We ran HSE06 hybrid DFT on Li4HfPtO6 [C2] and found that its E_mix (ref. Li2PtO3 and Li2HfO3, both C2/m) is 1.527 meV atom⁻¹.